At the PBEsol level, Hf$_2$PbCaO$_6$ (P4/mmm) shows a cell volume per atom of 13.8 Å³ per atom.